Simulation summary

transition-state theory on ωB97M-V//r2SCAN+rVV10 gives tetrakis(dimethylamido)hafnium adsorbed on a full inhibitor layer of trimethoxy(phenyl)silane (bound by SiPh(OMe)3 + H* → SiC8H11O2* + CH4O; 2.1 per nm²), less one molecule per cell, on amorphous SiO2 with 4.1 OH per nm² (1.45 nm² cell, gas at 10 Pa) (remark: not checked against measurements; one patch of a glass that a learned potential made; the reference layer relaxed to a lower form; the slab has a lower form; with estimated vibrations) a lg θ_eq for molecular adsorption at 250 °C, with no reactions considered of -5.4.
transition-state theory on r2SCAN+rVV10 gives bis(2,4-dimethylpentadienyl)ruthenium adsorbed on a full inhibitor layer of aniline (bound by aniline → C6H6N* + ½ H2; 1.9 per nm²), less one molecule per cell, on clean ruthenium (0001) surface (1.57 nm² slab cell, gas phase at 10 Pa) (remark: not checked against measurements; with estimated vibrations) a lg θ_eq for molecular adsorption at 250 °C, with no reactions considered of 0.0.
transition-state theory on r2SCAN+rVV10 predicts that MoCl5 adsorbed on a full inhibitor layer of acetylacetone (enol) (bound by Hacac → C5H7O2* + ½ H2; 3.4 per nm²), less one molecule per cell, on TiN(100) (clean surface) (1.78 nm² slab cell, gas phase at 10 Pa) (remark: not checked against measurements; with estimated vibrations) has a lg θ_eq for molecular adsorption at 400 °C, with no reactions considered of 0.0.
transition-state theory on optB88-vdW//r2SCAN+rVV10 gives HfCl4 adsorbed on a full inhibitor layer of thiophene (bound by thiophene → C4H4S*; 2.7 per nm²) on clean tungsten (110) surface (1.48 nm² slab cell, gas phase at 10 Pa) (remark: not checked against measurements; with estimated vibrations) a lg θ_eq for molecular adsorption at 250 °C, with no reactions considered of -6.6.
transition-state theory on r2SCAN+rVV10 gives MoCl5 adsorbed on a full inhibitor layer of 1,3-diisopropylimidazol-2-ylidene (bound by IiPr → IiPr*; 0.9 per nm²) on OH-terminated amorphous Al2O3 (7.2 OH nm⁻²) (1.11 nm² slab cell, gas phase at 10 Pa) (remark: not checked against measurements; one patch of a glass that a learned potential made; the slab has a lower form; with estimated vibrations) a lg θ_eq for molecular adsorption at 400 °C, with no reactions considered of -0.6.
transition-state theory on r2SCAN+rVV10 gives HfCl4 adsorbed on a full inhibitor layer of butyltrihydroxysilane (bound by Si(nBu)(OH)3 + NH2* → SiC4H11O3* + NH3; 3.4 per nm²), less one molecule per cell, on amorphous Si3N4 with surface densities of 4.3 NH2 and 4.3 NH per nm² (1.16 nm² slab cell, gas phase at 10 Pa) (remark: not checked against measurements; one patch of a glass that a learned potential made; the reference layer relaxed to a lower form; the slab has a lower form; with estimated vibrations) a lg θ_eq for molecular adsorption at 250 °C, with no reactions considered of 0.0.
transition-state theory on rev-vdW-DF2//r2SCAN+rVV10 gives MoCl5 adsorbed on a full inhibitor layer of (dimethylamino)trimethylsilane (bound by SiMe3(NMe2) + H* → SiC3H9* + C2H7N; 2.5 per nm²) on OH-terminated amorphous HfO2 (6.7 OH nm⁻²) (1.19 nm² slab cell, gas phase at 10 Pa) (remark: not checked against measurements; one patch of a glass that a learned potential made; with estimated vibrations) a lg θ_eq for molecular adsorption at 400 °C, with no reactions considered of -9.0.